When fluorite magnesium difluoride in #225 is calculated with RPBE, the lowest ω_opt(Γ) (< 0 if imaginary) is 210.7 cm-1. When Na2ZrMoO6 in #146 is calculated with PET-MAD-S 1.6+D3(BJ) (machine-learned potential), the lowest ω_opt(Γ) (< 0 if imaginary) is 93.86 cm-1. When alpha-aluminum trihydride (+2% uniaxial strain along [0001], other dimensions held) is calculated with PBE, the lowest ω_opt(Γ) (< 0 if imaginary) is 306.3 cm-1. When Pb2SnZrO6 in P4/mmm is calculated with MACE-MPA-0 (machine-learned potential), the lowest ω_opt(Γ) (< 0 if imaginary) is -124.2 cm-1. When a 2D sheet of gallium chloride (GaCl3) is calculated with SevenNet-0+D3(BJ) (machine-learned potential), the lowest ω_opt(Γ) (< 0 if imaginary) is 85.41 cm-1. We ran EAM (force field) on W2Cu in #225 and found that its lowest ω_opt(Γ) (< 0 if imaginary) is 152.6 cm-1. When a sheet of BiSbSeTe2 (+2% biaxial strain in its plane) is calculated with PBE, the lowest ω_opt(Γ) (< 0 if imaginary) is 34.73 cm-1. We ran PET-OMat-S+D3(BJ) (machine-learned potential) on GeHf2N4 in #6 and found that its lowest ω_opt(Γ) (< 0 if imaginary) is -147.4 cm-1. When CdZnO2 in R3m (+3% biaxial strain in the (10-10) plane, other dimensions held) is calculated with PET-MAD-S 1.6 (machine-learned potential), the lowest ω_opt(Γ) (< 0 if imaginary) is 70.93 cm-1. We ran rigid-ion Morse (force field) on zirconium orthogermanate (ZrGeO4) in #113 and found that its lowest ω_opt(Γ) (< 0 if imaginary) is 185.7 cm-1. We ran GFN1-xTB (tight binding) on NiCu7 in #12 and found that its lowest ω_opt(Γ) (< 0 if imaginary) is 74.79 cm-1. When Y2GeSiO7 in #8 is calculated with PBE, the lowest ω_opt(Γ) (< 0 if imaginary) is 89.22 cm-1 and the mean high-frequency relative permittivity is 3.345. When AlCu in #123 (+1% biaxial strain in the (110) plane) is calculated with r2SCAN, the lowest ω_opt(Γ) (< 0 if imaginary) is 231.0 cm-1. We ran PBE on LiOsGe2O6 in #225 and found that its lowest ω_opt(Γ) (< 0 if imaginary) is -252.9 cm-1. We ran SevenNet-0+D3(BJ) (machine-learned potential) on a 2D sheet of plumbous oxide (PbO) (+0.5% uniaxial strain along a shortest lattice vector) and found that its lowest ω_opt(Γ) (< 0 if imaginary) is 36.17 cm-1. We ran PET-OMAD-S (machine-learned potential) on SrAg2Si2 in I4/mmm (-2% biaxial strain in the (001) plane) and found that its lowest ω_opt(Γ) (< 0 if imaginary) is 99.66 cm-1. We ran MEAM (force field) on α-titanium (+1.5% uniaxial strain along [1-100]) and found that its lowest ω_opt(Γ) (< 0 if imaginary) is 170.8 cm-1. We ran SevenNet-0 (machine-learned potential) on Ta2Nb2MoRuN6 in P-6 and found that its lowest ω_opt(Γ) (< 0 if imaginary) is -73.41 cm-1. We ran PBEsol on trigonal tellurium in #152 (+2% biaxial strain in the (0001) plane, other dimensions held) and found that its lowest ω_opt(Γ) (< 0 if imaginary) is 81.14 cm-1. When SiGe in I-4m2 (+3% uniaxial strain along [110], other dimensions held) is calculated with r2SCAN, the lowest ω_opt(Γ) (< 0 if imaginary) is 92.65 cm-1. We ran MACE-MPA-0 (machine-learned potential) on Sr2CaTa3O9 in Cmmm and found that its lowest ω_opt(Γ) (< 0 if imaginary) is -113.9 cm-1. We ran PBEsol on TiW in P21/m (+1.5% biaxial strain in the (001) plane) and found that its lowest ω_opt(Γ) (< 0 if imaginary) is 129.4 cm-1. When ZrNb5 in P2/m is calculated with ADP (force field), the lowest ω_opt(Γ) (< 0 if imaginary) is 83.80 cm-1. When HfSi3C2Ge2 in #156 is calculated with MACE-MPA-0 (machine-learned potential), the lowest ω_opt(Γ) (< 0 if imaginary) is 18.35 cm-1.